Computed values

According to SCAN, monoclinic SrZrFe₄Ge₄ (#12) (without spin polarization) (remark: doubtful: it includes the strain energy of another functional's geometry) has a ΔE relative to the FM-initialized calculation of 567.1 meV per Fe atom.
According to DFT-LDA, trigonal FePtF₆ (#163) (AFM, alternating (0001) planes) (remark: doubtful: it includes the strain energy of another functional's geometry) has a ΔE relative to the FM-initialized calculation of 143.1 meV per Fe atom.
At the DFT-LDA level, cubic Be₅Fe (#216) (without spin polarization) (remark: doubtful: it includes the strain energy of another functional's geometry) shows a ΔE relative to the FM-initialized calculation of 38.18 meV per Fe atom.
At the PBEsol+SOC level, Fe3N2 (I4/mmm) (spins alternating (110) planes) (remark: doubtful: it includes the strain energy of another functional's geometry) shows a ΔE relative to the FM-initialized calculation of 57.73 meV per Fe atom.
At the r2SCAN+SOC level, ZrTa2Fe3 (P4/mmm) (spins alternating (110) planes) (remark: doubtful: it includes the strain energy of another functional's geometry) shows a ΔE relative to the FM-initialized calculation of 63.71 meV per Fe atom.
According to r²SCAN, monoclinic Cd₃Y₄Fe₂ (#10) (without spin polarization) (remark: doubtful: it includes the strain energy of another functional's geometry) has a ΔE relative to the FM-initialized calculation of 506.6 meV per Fe atom.
According to r²SCAN, tetragonal Fe₂Pd₃Au (#123) (without spin polarization) (remark: doubtful: it includes the strain energy of another functional's geometry) has a ΔE relative to the FM-initialized calculation of 1778 meV per Fe atom.
At the r2SCAN-L level, tetragonal YFe₂Al₂ (#139) (AFM, alternating (110) planes) (remark: doubtful: it includes the strain energy of another functional's geometry) shows a ΔE relative to the FM-initialized calculation of -15.77 meV per Fe atom.
According to DFT-LDA, Fe8Al3 (R-3m) (no spin) (remark: doubtful: it includes the strain energy of another functional's geometry) has a ΔE relative to the FM-initialized calculation of 101.1 meV per Fe atom.
At the DFT-LDA level, Fe2ZnAl (I4/mmm) (spins alternating (110) planes) (remark: doubtful: it includes the strain energy of another functional's geometry) shows a ΔE relative to the FM-initialized calculation of 93.91 meV per Fe atom.
According to DFT-LDA, trigonal Fe₅Pb (#164) (without spin polarization) (remark: doubtful: it includes the strain energy of another functional's geometry) has a ΔE relative to the FM-initialized calculation of 243.6 meV per Fe atom.
According to r2SCAN-L, Ta2WFe (P4/mmm) (spins alternating (001) planes) (remark: doubtful: it includes the strain energy of another functional's geometry) has a ΔE relative to the FM-initialized calculation of 19.56 meV per Fe atom.
At the TM level, tetragonal Fe₅Pt₄ (#139) (AFM, alternating (001) planes) (remark: doubtful: it includes the strain energy of another functional's geometry) shows a ΔE relative to the FM-initialized calculation of 85.59 meV per Fe atom.
At the RPA@PBEsol level, tetragonal Fe₂InSi (#123) (without spin polarization) (remark: doubtful: it includes the strain energy of another functional's geometry) shows a ΔE relative to the FM-initialized calculation of 17.22 meV per Fe atom.
According to HSE, tetragonal Sr₂FeAsO₆ (#87) (AFM, alternating (110) planes) (remark: doubtful: it includes the strain energy of another functional's geometry) has a ΔE relative to the FM-initialized calculation of -29.25 meV per Fe atom.
According to r²SCAN, tetragonal Fe₁₂Ga₂SiGe (#139) (without spin polarization) (remark: doubtful: it includes the strain energy of another functional's geometry) has a ΔE relative to the FM-initialized calculation of 748.5 meV per Fe atom.
At the BEEF-vdW level, monoclinic FeSn (iron monostannide) (#12) (AFM, alternating (010) planes) (remark: doubtful: it includes the strain energy of another functional's geometry) shows a ΔE relative to the FM-initialized calculation of 64.56 meV per Fe atom.
According to LDA+SOC, trigonal Fe₅Ge (#164) (without spin polarization) (remark: doubtful: it includes the strain energy of another functional's geometry) has a ΔE relative to the FM-initialized calculation of 155.9 meV per Fe atom.
At the SCAN level, tetragonal Nb₃WFe₂ (#123) (AFM, alternating (100) planes) (remark: doubtful: it includes the strain energy of another functional's geometry) shows a ΔE relative to the FM-initialized calculation of 27.65 meV per Fe atom.
According to LDA (VWN), tetragonal Hf₄NbFe₅ (#123) (without spin polarization) (remark: doubtful: it includes the strain energy of another functional's geometry) has a ΔE relative to the FM-initialized calculation of 0.71 meV per Fe atom.
According to SOGGA11, tetragonal Fe₂Pd₁₂ZnHg (#139) (without spin polarization) (remark: doubtful: it includes the strain energy of another functional's geometry) has a ΔE relative to the FM-initialized calculation of 1204 meV per Fe atom.
At the WC level, orthorhombic Sc₃FeO₆ (#36) (without spin polarization) (remark: doubtful: it includes the strain energy of another functional's geometry) shows a ΔE relative to the FM-initialized calculation of 1786 meV per Fe atom.